Computed values

amorphous HfO2 with 6.7 OH per 100 Å² of surface, reaction [C8H17O3P]* + HfCl4 → Cl* + [C8H17O3P]HfCl3* at a full inhibitor layer of octylphosphonic acid (bound by OctPO3H2 + OH* → PC8H17O3* + H* + H2O; 5.0 per nm²), at a gas pressure of 10 Pa, in a 1.19 nm² simulation cell / transition-state theory on r2SCAN+rVV10 (remark: not checked against measurements; one patch of a glass that a learned potential made; the reference layer relaxed to a lower form; the top may be a constrained point on the way into the layer; with estimated vibrations) / Arrhenius activation energy of the reaction from the adsorbed state (250 °C): 1.64 eV / log10 of the prefactor of the reaction from the adsorbed state in s⁻¹ (250 °C): 11.4 / log10 of the rate constant of the reaction from the adsorbed state in s⁻¹ (250 °C): -4.4 / log10 of the reverse rate constant in s⁻¹ (250 °C): 4.8 / log10 of the forward rate per site in s⁻¹, ignoring the reverse reaction (250 °C): -14.4
amorphous SiO2 with 4.1 OH per 100 Å² of surface, reaction O-H* + Y(MeCp)3 → O-Y(MeCp)2* + MeCpH (Y(MeCp)3 = tris(methylcyclopentadienyl)yttrium) at a full inhibitor layer of (dimethylamino)trimethylsilane (bound by SiMe3(NMe2) + H* → SiC3H9* + C2H7N; 2.8 per nm²), less one molecule per cell,, at a gas pressure of 10 Pa, in a 1.45 nm² simulation cell / transition-state theory on r2SCAN+rVV10 (remark: not checked against measurements; one patch of a glass that a learned potential made; the slab has a lower form; with estimated vibrations) / Arrhenius activation energy of the reaction from the adsorbed state (250 °C): 0.76 eV / log10 of the prefactor of the reaction from the adsorbed state in s⁻¹ (250 °C): 11.1 / log10 of the rate constant of the reaction from the adsorbed state in s⁻¹ (250 °C): 3.8 / log10 of the reverse rate constant in s⁻¹ (250 °C): 6.4 / log10 of the reaction probability per collision (250 °C): -6.5
clean Cu(111), reaction Ru(EtCp)(NC4H4) → C11H12NRu* + H* (by C-H scission; Ru(EtCp)(NC4H4) = (ethylcyclopentadienyl)(pyrrolyl)ruthenium) at a full inhibitor layer of aniline (bound by aniline → C6H6N* + ½ H2; 5.4 per nm²), less one molecule per cell,, at a gas pressure of 10 Pa, in a 1.48 nm² simulation cell / transition-state theory on r2SCAN+rVV10 (remark: not checked against measurements; the top may be a constrained point on the way into the layer; with estimated vibrations) / Arrhenius activation energy of the reaction from the adsorbed state (250 °C): 2.06 eV / log10 of the prefactor of the reaction from the adsorbed state in s⁻¹ (250 °C): 13.6 / log10 of the rate constant of the reaction from the adsorbed state in s⁻¹ (250 °C): -6.2 / log10 of the reverse rate constant in s⁻¹ (250 °C): 7.2 / log10 of the reaction probability per collision (250 °C): -19.5